Si6CSn2Ge3 (space group C2)
functional: hybrid DFT (HSE06)
average volume per atom: 21 Å3/atom

InGaB2N4 (space group I-42m), +1.6% biaxial strain in the (110) plane
functional: DFT (r2SCAN)
average volume per atom: 9 Å3/atom